Computed values

Compound; Symmetry; Case; Method; Remark; Result
Tc₆VGe; P6̄m2, No. 187; -; r²SCAN; the magnetic order is undecided; "maximum local moment m_max 0.29 μ_B; magnetisation μ0M 0.04 T; magnitude of the spin polarization at the Fermi level 1 %; energy of the lowest non-ferromagnetic order relative to the ferromagnetic state -3 meV per magnetic atom"
CaCu4Au; Cmmm; -; r²SCAN; -; volume 15.8 Å³/atom
Bi₄SnK₈; Fd3̄m, No. 227; -; r2SCAN+rVV10; -; E_form -0.52 eV per atom
Be₄Si₂CN₄; I4̄m2, No. 119; -; r2SCAN+rVV10; -; net magnetic moment μ 0.00 μB per atom
InAuZr; F4̄3m, No. 216; -; r²SCAN; -; "calculated density 9.90 g/cm³; energy relative to competing phases -76 meV per atom; E_coh per atom 4.45 eV per atom"
CdAs₄; P4₁2₁2, No. 92; temperature: 300; self-consistent phonons (a learned potential corrected by r2SCAN+rVV10, on DFT's structure as the potential relaxed it when warm); -; "lowest static phonon frequency in the supercell at 300 K (SCPH, r2SCAN-corrected potential) 15 cm^-1; static frequency of the softest cell-doubling mode at 300 K (SCPH, r2SCAN-corrected potential) 15 cm^-1; static frequency of the lowest Γ-point optical phonon at 300 K from SCPH with an r2SCAN-corrected potential 20 cm^-1; SCPH anharmonicity parameter σ at T = 300 K with an interatomic potential corrected to the r2SCAN+rVV10 level 0.22; mean atomic volume at 300 K by SCPH with an r²SCAN-corrected machine-learned force field 24.36 Å³/atom; vibrational free energy at 300 K from SCPH with an r2SCAN-corrected potential -37.5 meV per atom"
In₄AgRh₅; P4/m, No. 83; -; r²SCAN; -; net magnetic moment μ 0.00 μB per atom
AlAuO₂; R3̄m, No. 166; -; r²SCAN; -; "calculated density 9.54 g/cm³; energy relative to competing phases 15 meV per atom; E_coh per atom 5.26 eV per atom"
ordered Sn₀.₅Ge₀.₅S; Cmcm, No. 63; -; strained cells' levels (r2SCAN, without spin-orbit coupling); -; electron deformation potential 3.8 eV
Hg2TeS; I-42d; -; r²SCAN; -; "calculated density 7.61 g/cm³; energy relative to competing phases 26 meV per atom; electronic density of states at the Fermi level N(EF) 0.00 per eV per atom"
CrSb2; C2/c; -; r²SCAN; -; E_form 0.06 eV per atom
Li5Lu3HfPt12Be49Zn2; Pmm2; -; r²SCAN; -; E_form -0.48 eV per atom
Al₁₄Zn₃Ta₂Ge; I4/mmm, No. 139; -; r²SCAN; -; "calculated density 5.33 g/cm³; energy relative to competing phases 69 meV per atom; E_coh per atom 3.80 eV per atom; electronic density of states at the Fermi level N(EF) 0.25 per eV per atom"
MoN₂; P6̄m2, No. 187; -; r²SCAN; -; computed minimum direct energy gap 1.30 eV
Al₂CdO₄; R3̄, No. 148; -; r²SCAN; -; "shear modulus 36 GPa; Young's modulus 98 GPa"
GaTi₆SbH₂; I4/mmm, No. 139; -; r²SCAN; -; "calculated density 5.79 g/cm³; E_coh per atom 4.29 eV per atom; electronic density of states at the Fermi level N(EF) 0.691 per eV per atom"
ZrLa₂Se₅; Pnma, No. 62; -; r2SCAN+rVV10; -; "calculated density 6.39 g/cm³; energy relative to competing phases -41 meV per atom; E_coh per atom 5.60 eV per atom"
BeH2; P42/mnm; -; DD-RSH-CAM; -; computed minimum direct energy gap less the fundamental gap with the dielectric-dependent range-separated hybrid DD-RSH-CAM 1.29 eV
Ti₃ZrZn₄N₈; P3m1, No. 156; -; r2SCANh; -; E_form -1.06 eV per atom
TlCuO; P21/c; -; r2SCAN+U; -; net magnetic moment μ 0.00 μB per atom
Cu2ZnTiS4; I-4; -; r²SCAN; -; B0 84 GPa
NaYO2; R-3m; temperature: 300; r²SCAN; -; "max. principal κL (300 K, BTE, r2SCAN) 10.26 W/m-K; direction-averaged phonon thermal conductivity of the isotopically pure crystal at 300 K from the Boltzmann transport equation with r2SCAN 8.28 W/m-K; r2SCAN BTE 4ph share of heat-carrying phonon scattering at T = 300 K 11.8 %; phonon mean-free-path at a normalised accumulated thermal conductivity of 0.5 at 300 K (Peierls–Boltzmann equation, r²SCAN) 20.5 nm; BTE-calculated LTC along the a axis at 300 K using r2SCAN 10.26 W/m-K; BTE-calculated b-direction phonon thermal conductivity κph at 300 K in r2SCAN 10.26 W/m-K"
AlTiB₄; P6/mmm, No. 191; -; r²SCAN; -; "shear modulus 167 GPa; Young's modulus 401 GPa"
AuZn₃AgO₅; Cm, No. 8; temperature: 300; r²SCAN; -; r2SCAN BTE lattice thermal conductivity along c at 300 K 7.32 W/m-K